Calculations on a neutral vacancy on the O sublattice (site 3 of 4) in monoclinic potassium lutetium tungstate (48-atom cell, from the pure elements) with WC (remark: doubtful: it includes the strain energy of another functional's geometry) yield a ΔEf of 5.3 eV.

Calculations on a neutral vacancy on the Au sublattice in hexagonal Ba4Rh2AuZn in P-6m2, #187 (32-atom cell, from the pure elements) with r2SCAN meta-GGA yield a ΔEf of 1.6 eV.

With r2SCAN+SOC, we obtain for a neutral W vacancy in Ta6WC7 in C2/m (56-atom cell, from the pure elements) (remark: doubtful: it includes the strain energy of another functional's geometry) a ΔEf of 0.9 eV.

With optB88-vdW, we obtain for a neutral vacancy on the Al sublattice (next to 5 Ni and 3 Ru) in trigonal RuNi2Al3 in P-3m1, #164 (36-atom cell, from the pure elements) (remark: doubtful: it includes the strain energy of another functional's geometry) a ΔEf of 2.2 eV.

With TM, we obtain for a neutral Mg-on-Ag antisite in Mg4Ag3 in R-3 (28-atom cell, Ag-rich) (remark: doubtful: it includes the strain energy of another functional's geometry) a ΔEf of 0.6 eV.

Calculations on a neutral Hf-on-Zr antisite in orthorhombic Hf2ZrN4 in Cmcm, #63 (42-atom cell, from the pure elements) with r2SCAN+D3(BJ) yield a ΔEf of 0.0 eV.

Calculations on a neutral vacancy on the S sublattice (site 1 of 3) in monoclinic Zn6S3Se2Te in Cm, #8 (36-atom cell, from the pure elements) with r2SCAN meta-GGA yield a ΔEf of 4.0 eV.

Calculations on a neutral vacancy on the Ta sublattice in tetragonal Ta2W9Mo in I4/mmm, #139 (24-atom cell, from the pure elements) with r2SCAN+SOC yield a ΔEf of 4.5 eV.

Calculations on a neutral vacancy on the Zn sublattice (next to 2 Se and 2 Te) in monoclinic Cd4Zn2Se5Te in Cm, #8 (36-atom cell, from the pure elements) with MS0 (remark: doubtful: it includes the strain energy of another functional's geometry) yield a ΔEf of 3.0 eV.

Calculations on a neutral Sb-on-Au antisite (8-fold site) in tetragonal Ca4Au3Sb in I4/mmm, #139 (32-atom cell, from the pure elements) with mBEEF (remark: doubtful: it includes the strain energy of another functional's geometry) yield a ΔEf of -0.4 eV.

Calculations on a neutral B interstitial in TiNbZn4 in F-43m (24-atom cell, from the pure elements) with HSE06 hybrid DFT (remark: doubtful: it includes the strain energy of another functional's geometry) yield a ΔEf of 1.1 eV.

With MACE-MPA-0 (machine-learned potential), we obtain for a neutral Br vacancy in a sheet of CdMn2Br6 (36-atom cell, from the pure elements) a ΔEf of 2.1 eV.

Calculations on a neutral Pt-on-Zn antisite (site 2 of 3) in tetragonal La2Pt3Zn4In in P-4m2, #115 (30-atom cell, from the pure elements) with r2SCAN+D3(BJ)-ATM (remark: doubtful: it includes the strain energy of another functional's geometry) yield a ΔEf of -0.1 eV.

Calculations on a neutral As interstitial in AuAsTe in P-1 (30-atom cell, from the pure elements) with GGA-PBEsol yield a ΔEf of 0.9 eV.

With rMS-RPBEl, we obtain for a neutral vacancy on the Sb sublattice in cubic Sr4Sb3 in I-43d, #220 (28-atom cell, Sr-rich) a ΔEf of -2.1 eV.

Calculations on a neutral Nb-on-Ta antisite (site 2 of 4) in monoclinic Ta5Nb2MoC8 in C2/m, #12 (32-atom cell, from the pure elements) with HSE06 hybrid DFT (remark: doubtful: it includes the strain energy of another functional's geometry) yield a ΔEf of 0.0 eV.

Calculations on a neutral H vacancy (1-fold site) in KH3Cu2P2O8F2 in C2/m (36-atom cell, from the pure elements) with GGA-PBEsol yield a ΔEf of 1.7 eV.

With DFT-LDA, we obtain for a neutral vacancy on the Rb sublattice in hexagonal RbPbAs in P6_3mc, #186 (24-atom cell, from the pure elements) (remark: doubtful: it includes the strain energy of another functional's geometry) a ΔEf of 2.0 eV.

Calculations on a neutral vacancy on the Ga sublattice (site 6 of 6) in monoclinic InGa6P2As5 in Cm, #8 (42-atom cell, from the pure elements) with DFT-LDA (remark: doubtful: it includes the strain energy of another functional's geometry) yield a ΔEf of 3.4 eV.

Calculations on a neutral Zn self-interstitial in tetragonal CdZn2STe2 in I-4m2, #119 (30-atom cell, from the pure elements) with r2SCAN meta-GGA yield a ΔEf of 1.7 eV.

With SevenNet-l3i5+D3(BJ) (machine-learned potential), we obtain for a neutral Cd vacancy (5-fold site) in CdZnGeO4 in Cm (28-atom cell, from the pure elements) a ΔEf of 4.0 eV.

Calculations on a neutral La-on-Nb antisite in tetragonal LaNb2Al4 in I4/mmm, #139 (28-atom cell, from the pure elements) with TM (remark: doubtful: it includes the strain energy of another functional's geometry) yield a ΔEf of 1.0 eV.

Calculations on a neutral S-on-Au antisite in NaAuS2O8 in P21/c (48-atom cell, from the pure elements) with r2SCAN meta-GGA yield a ΔEf of 1.2 eV.

Calculations on a neutral Al-on-As antisite in monoclinic In3AlAsSb3 in C2, #5 (48-atom cell, from the pure elements) with GGA-PBEsol (remark: doubtful) yield a ΔEf of 1.9 eV.